Computed values

[DFT-HSE06] K2LiBO3 in C2: calculated largest eigenvalue gap in the neighborhood of the Fermi level = 5.531 eV, calculated occupied-unoccupied gap = 5.531 eV
[DFT-r2SCAN] (100) CaCu9Cd2 surface in P4/mbm, 4.1 Å thick layer: nearest-neighbor distance averaged over all atoms = 2.510 Å, z_max − z_min of the slab's atomic positions = 2.524 Å, smallest interatomic separation = 2.394 Å
[SevenNet-l3i5 (machine-learned potential)] InGa5P6 in P2, neutral v_Ga (site 1 of 3), 24-atom supercell, elemental reference states: energy of formation = 3.28 eV
[MACE-MPA-0 (machine-learned potential)] V3Ru2 in P4/mmm: frequency of the lowest Γ-point optical mode (negative values denote imaginary frequencies) = 67.40 cm-1
[DFT-PBEsol] Sc2NiAl4Si2, (001)-cut slab, thickness: approx. 9 Å, indexing: ordered cell, substitution: Lu for outermost Sc: DOS within ~0.2 eV of EF = 0.550 states/eV per atom
[DFT-PBEsol] TiV2Cr in P4/mmm, neutral Cr_Ti, periodic cell with 32 atoms: DOS within ~0.4 eV of EF = 1.395 states/eV per atom
[DFT-r2SCAN] (100) Sc2ZrAl5 surface in I4/mmm, 8.2 Å thick layer: nearest-neighbor distance averaged over all atoms = 2.849 Å, z_max − z_min of the slab's atomic positions = 6.580 Å, smallest interatomic separation = 2.804 Å
[DFT (LDA)] TiMo3S6Se2 in Pmm2: DOS within ~0.4 eV of EF = 0.374 states/eV per atom
[DFT-HSE06] Ag5F4Br in I4/m, (100) surface, 7.8 Å film (remark: doubtful: the cells may differ in a second way, such as a distortion that only some of them made, so their differences needn't come from the stated change): calculated band-gap energy = 2.14 eV
[DFT-r2SCAN] Ca2Au4Ga3Sn in P-4m2, neutral Sn_Ga (4-fold site), 30-atom supercell, elemental reference states: energy of formation = 0.25 eV
[rev-vdW-DF2] Ta3MoAs3P in Cm, neutral Ta vacancy (site 1 of 3), 24-atom cell: DOS within ~0.4 eV of EF = 0.369 states/eV per atom
[DFT-r2SCAN] BaSrMn2O5 in P4/mmm, Zn_Mn, substituted fraction x = 1/8 (remark: not the ground state): ΔE_sub = 1.31 eV